{"formula": "PdCuH", "sg": "P4/mmm", "xc": "PBEsol", "electron-phonon-coupling-weighted log-average phonon energy [meV]": 34.3, "λ⟨ω²⟩ [meV²]": 1061}
{"formula": "NaLaCu2Sb2", "sg": "P-6m2", "xc": "PBEsol", "electron-phonon-coupling-weighted log-average phonon energy [meV]": 10.3, "λ⟨ω²⟩ [meV²]": 39}
{"formula": "Mo3Re", "sg": "Pm-3n", "xc": "PBEsol", "electron-phonon-coupling-weighted log-average phonon energy [meV]": 18.3, "defect-free London length λL [nm]": 52, "clean-limit coherence length [nm]": 44, "superconducting gap anisotropy on the Fermi surface [%]": 28, "λ⟨ω²⟩ [meV²]": 319}
{"formula": "Os1 Ta1 V2", "sg": "Fm-3m, #225", "xc": "PBEsol", "electron-phonon-coupling-weighted log-average phonon energy [meV]": 23.3, "λ⟨ω²⟩ [meV²]": 146}
{"formula": "half-Heusler MgCuSb", "xc": "PBEsol", "electron-phonon-coupling-weighted log-average phonon energy [meV]": 13.5, "λ⟨ω²⟩ [meV²]": 39}
{"formula": "Cu4 Pt1 Sc1", "sg": "F-43m, #216", "xc": "PBEsol", "electron-phonon-coupling-weighted log-average phonon energy [meV]": 16.9, "defect-free London length λL [nm]": 51, "clean-limit coherence length [nm]": 2836, "λ⟨ω²⟩ [meV²]": 152}
{"formula": "Be1 Nb1 Zn1", "sg": "Imma, #74", "xc": "PBEsol", "electron-phonon-coupling-weighted log-average phonon energy [meV]": 25.6, "λ⟨ω²⟩ [meV²]": 230}
{"formula": "Nb2ReRu", "sg": "Fm-3m", "xc": "PBEsol", "electron-phonon-coupling-weighted log-average phonon energy [meV]": 15.1, "defect-free London length λL [nm]": 52, "clean-limit coherence length [nm]": 26, "superconducting gap anisotropy on the Fermi surface [%]": 44, "λ⟨ω²⟩ [meV²]": 299}
{"formula": "Al6 Li1 Ti1", "sg": "Fm-3m, #225", "xc": "PBEsol", "electron-phonon-coupling-weighted log-average phonon energy [meV]": 24.0, "λ⟨ω²⟩ [meV²]": 227}
{"formula": "C16 Zr2Ni", "sg": "I4/mcm, #140", "xc": "PBEsol", "electron-phonon-coupling-weighted log-average phonon energy [meV]": 13.4, "defect-free London length λL [nm]": 76, "clean-limit coherence length [nm]": 39, "superconducting gap anisotropy on the Fermi surface [%]": 51, "λ⟨ω²⟩ [meV²]": 199}
{"formula": "Ca3Ni4In4", "sg": "I-43m", "xc": "PBEsol", "electron-phonon-coupling-weighted log-average phonon energy [meV]": 11.3, "λ⟨ω²⟩ [meV²]": 57}
{"formula": "As1 Pt3 Sr1", "sg": "P4mm, #99", "xc": "PBEsol", "electron-phonon-coupling-weighted log-average phonon energy [meV]": 9.0, "defect-free London length λL [nm]": 60, "clean-limit coherence length [nm]": 47, "superconducting gap anisotropy on the Fermi surface [%]": 68, "λ⟨ω²⟩ [meV²]": 139}
{"formula": "Be4 Mo1 Re1", "sg": "F-43m, #216", "xc": "PBEsol", "electron-phonon-coupling-weighted log-average phonon energy [meV]": 28.7, "λ⟨ω²⟩ [meV²]": 279}
{"formula": "Hf1 Ti2", "sg": "P6/mmm, #191", "xc": "PBEsol", "electron-phonon-coupling-weighted log-average phonon energy [meV]": 19.3, "defect-free London length λL [nm]": 72, "clean-limit coherence length [nm]": 255, "superconducting gap anisotropy on the Fermi surface [%]": 47, "λ⟨ω²⟩ [meV²]": 238, "Bc(0 K) [mT]": 14}
{"formula": "Nb2BN", "sg": "Cmcm", "xc": "PBEsol", "electron-phonon-coupling-weighted log-average phonon energy [meV]": 25.8, "defect-free London length λL [nm]": 49, "clean-limit coherence length [nm]": 311, "superconducting gap anisotropy on the Fermi surface [%]": 272, "λ⟨ω²⟩ [meV²]": 670}
{"formula": "Ba1 Cu1", "sg": "P6_3/mmc, #194", "xc": "PBEsol", "electron-phonon-coupling-weighted log-average phonon energy [meV]": 8.3, "λ⟨ω²⟩ [meV²]": 20}
{"formula": "Nb2GeB2", "sg": "P63/mmc", "xc": "r²SCAN", "electron-phonon-coupling-weighted log-average phonon energy [meV]": 23.2, "defect-free London length λL with the r2SCAN functional [nm]": 50, "intrinsic coherence length ξ0 from r²SCAN [nm]": 1818, "λ⟨ω²⟩ (r2SCAN) [meV²]": 437}
{"formula": "Mg2Pt", "sg": "I4/mcm", "xc": "PBEsol", "electron-phonon-coupling-weighted log-average phonon energy [meV]": 15.8, "λ⟨ω²⟩ [meV²]": 87}
{"formula": "A15 Ta3Sb", "xc": "PBEsol", "electron-phonon-coupling-weighted log-average phonon energy [meV]": 14.1, "λ⟨ω²⟩ [meV²]": 83}
{"formula": "Pd3Cd", "sg": "I4/mmm", "xc": "PBEsol", "electron-phonon-coupling-weighted log-average phonon energy [meV]": 11.2, "λ⟨ω²⟩ [meV²]": 71}
{"formula": "Nb2 Os1 Re1", "sg": "Fm-3m, #225", "xc": "PBEsol", "electron-phonon-coupling-weighted log-average phonon energy [meV]": 15.4, "defect-free London length λL [nm]": 50, "clean-limit coherence length [nm]": 29, "superconducting gap anisotropy on the Fermi surface [%]": 46, "λ⟨ω²⟩ [meV²]": 303}
{"formula": "Ti2CH", "sg": "P3m1, #156", "xc": "PBEsol", "electron-phonon-coupling-weighted log-average phonon energy [meV]": 37.3, "defect-free London length λL [nm]": 60, "clean-limit coherence length [nm]": 1308, "λ⟨ω²⟩ [meV²]": 1179}
{"formula": "fcc ScH2", "xc": "PBEsol", "electron-phonon-coupling-weighted log-average phonon energy [meV]": 42.5, "λ⟨ω²⟩ [meV²]": 1391}
{"formula": "B2 Hf1 Mo1", "sg": "Amm2, #38", "xc": "PBEsol", "electron-phonon-coupling-weighted log-average phonon energy [meV]": 31.4, "λ⟨ω²⟩ [meV²]": 235}